Computed values

Sc(CH3CH(CH2)CH3)Cp2 adsorbed on Al/Sc-terminated Al3Sc(111) by rev-vdW-DF2 (remark: a pose with a barely broken bond is lower; some starts fell apart, so it may be short-lived) => Sc-H bond length within the adsorbate 2.17 Å, longest C-C bond length within the adsorbate 1.54 Å